We ran GGA-PBEsol on I replacing Te in KYTe2 (R-3m, no. 166) (1 in every 14 substituted) and found that its substitution energy E_sub is 0.16 eV.
We ran r²SCAN on Hf replacing Zr in Zr2MoFe3 (R-3m, no. 166) (1 in every 12 substituted) and found that its substitution energy E_sub is -0.06 eV.